First-principles data

Formula & Case & Functional & Remark & C_Q (e²qQ/h) of ¹⁷O [MHz] & Quadrupolar asymmetry parameter ηQ \\
\hline
amorphous InGaZnO4 cooled from the melt at 270 K/ps & O atom (bonded to 2 In and 2 Zn at 1.98 to 2.26 Å), melt-quench model no. 2, without defects & r2SCAN & such values missed their lab check; a learned potential made the glass & 3.44 & 0.66 \\